ZnIr₂B (#194) by r2SCAN → absorptive part of the interband relative permittivity at 3 eV 9.0, absorptive part of the interband relative permittivity at 5 eV 7.4
BaLa4Ag5 (P4/mmm) by r2SCAN → absorptive part of the interband relative permittivity at 0.5 eV 51, absorptive part of the interband relative permittivity at 0.75 eV 29, absorptive part of the interband relative permittivity at 1 eV 21, absorptive part of the interband relative permittivity at 1.25 eV 14, absorptive part of the interband relative permittivity at 1.5 eV 12, absorptive part of the interband relative permittivity at 2 eV 11
Hf2TaNi9 (P4/mmm) by r2SCAN → absorptive part of the interband relative permittivity at 0.5 eV 17, absorptive part of the interband relative permittivity at 0.75 eV 13, absorptive part of the interband relative permittivity at 1 eV 13, absorptive part of the interband relative permittivity at 1.25 eV 18, absorptive part of the interband relative permittivity at 1.5 eV 38, absorptive part of the interband relative permittivity at 2 eV 42
YRhAs (Pnma) by r2SCAN → absorptive part of the interband relative permittivity at 0.5 eV 33, absorptive part of the interband relative permittivity at 0.75 eV 17, absorptive part of the interband relative permittivity at 1 eV 14, absorptive part of the interband relative permittivity at 1.25 eV 13, absorptive part of the interband relative permittivity at 1.5 eV 18, absorptive part of the interband relative permittivity at 2 eV 14